DFT results

We ran SevenNet-l3i5 (machine-learned potential) on HfRhGe (P-62m) and found that its E_form is -0.89 eV per atom.
When LuCuBiI (P3m1) is calculated with PBEsol, the E_form is -0.21 eV per atom.
We ran PBE+rVV10L on VPtS4 (P2/m) (remark: doubtful: it includes the strain energy of another functional's geometry) and found that its E_form is -0.57 eV per atom.
When NaZn4As3 (P4/mmm) is calculated with SCAN (remark: doubtful: it includes the strain energy of another functional's geometry), the E_form is -0.24 eV per atom.
We ran PBE on BaSrGe2O6 (P4/mmm) and found that its E_form is -2.11 eV per atom.
When HfWO5 (Amm2) is calculated with r2SCAN (remark: doubtful: it includes the strain energy of another functional's geometry), the E_form is -2.79 eV per atom.
When CuIn2Sn2 (C2/c) is calculated with PBEsol, the E_form is -0.02 eV per atom.
We ran PBEsol on SnSi11 (Cm) (remark: doubtful: it includes the strain energy of another functional's geometry) and found that its E_form is 0.05 eV per atom.
When Ru3Co2Ni (P-3m1) is calculated with r2SCAN (remark: doubtful: it includes the strain energy of another functional's geometry), the E_form is 0.27 eV per atom.
We ran r2SCAN on PbCaRu2O6 (I-42m) and found that its E_form is -1.61 eV per atom.
When LiWO2 (R-3m) is calculated with r2SCAN+rVV10 (remark: doubtful: it includes the strain energy of another functional's geometry), the E_form is -1.96 eV per atom.
We ran LAK on LiBiV4O12 (P-1) and found that its E_form is -2.43 eV per atom.